BCl3(AsH3) → BCl2(AsH3) + Cl (gas phase) by CCSD(T)//ωB97X-D3(BJ) (remark: not checked against measurements) -> bond cleavage energy at 0 K 4.61 eV
Se(CF3)2 → Se(CF3) + CF3 (gas phase) by B2GP-PLYP-D3(BJ)//ωB97X-D3(BJ) (remark: not checked against measurements) -> bond cleavage energy at 0 K 2.58 eV
gas-phase dissociation InMe2(OSiH3) → InMe(OSiH3) + CH3 by r2SCAN-D4//ωB97X-D3(BJ) (remark: not checked against measurements) -> bond cleavage energy at 0 K 2.35 eV
gas-phase dissociation Ru(iPrCp)2 → Ru(iPrCp) + iPrCp by B2GP-PLYP-D3(BJ)//ωB97X-D3(BJ) (remark: not checked against measurements) -> bond cleavage energy at 0 K 6.38 eV
SbCl2I → SbClI + Cl (gas phase) by ωB97M-V//ωB97X-D3(BJ) (remark: not checked against measurements) -> bond cleavage energy at 0 K 3.25 eV
NI2 → NI + I (gas phase) by r2SCAN-D4//ωB97X-D3(BJ) (remark: not checked against measurements) -> bond cleavage energy at 0 K 1.28 eV
the gas-phase dissociation CHF2CF2CH2F → CHF2CFCH2F + F, parent molecule: 1,1,2,2,3-pentafluoropropane by r2SCAN-D4//ωB97X-D3(BJ) (remark: not checked against measurements) -> bond cleavage energy at 0 K 4.86 eV
the gas-phase dissociation AlMe2(NSi2H6) → AlMe(NSi2H6) + CH3 by PBE0-D3(BJ)//ωB97X-D3(BJ) (remark: not checked against measurements) -> bond cleavage energy at 0 K 3.42 eV
the gas-phase dissociation InMe2F → InMeF + CH3 by B2GP-PLYP-D3(BJ)//ωB97X-D3(BJ) (remark: not checked against measurements) -> bond cleavage energy at 0 K 2.59 eV
GeF4(PH3) → GeF4 + PH3 (gas phase) by ωB97M-V//ωB97X-D3(BJ) (remark: not checked against measurements) -> bond cleavage energy at 0 K 0.07 eV
gas-phase dissociation HiPr-amd → iPr-amd + H, parent molecule: N,N'-diisopropylacetamidine by B2GP-PLYP-D3(BJ)//ωB97X-D3(BJ) (remark: not checked against measurements) -> bond cleavage energy at 0 K 4.10 eV
gas-phase dissociation n-C3F7I → CF2ICF2 + CF3, parent molecule: heptafluoro-1-iodopropane by B2GP-PLYP-D3(BJ)//ωB97X-D3(BJ) (remark: not checked against measurements) -> bond cleavage energy at 0 K 3.71 eV
AlClBr2 → AlClBr + Br (gas phase) by r2SCAN-D4//ωB97X-D3(BJ) (remark: not checked against measurements) -> bond cleavage energy at 0 K 4.16 eV
the gas-phase dissociation Si(OH)(OtBu)2 → Si(OH)(OtBu) + OtBu by PBE0-D3(BJ)//ωB97X-D3(BJ) (remark: not checked against measurements) -> bond cleavage energy at 0 K 2.94 eV
ZrOF → ZrO + F (gas phase) by CCSD(T)//ωB97X-D3(BJ) (remark: not checked against measurements; a ground state's spin is unsure) -> bond cleavage energy at 0 K 6.25 eV
SiF3(NH2) → SiF2(NH2) + F (gas phase) by ωB97M-V//ωB97X-D3(BJ) (remark: not checked against measurements) -> bond cleavage energy at 0 K 7.04 eV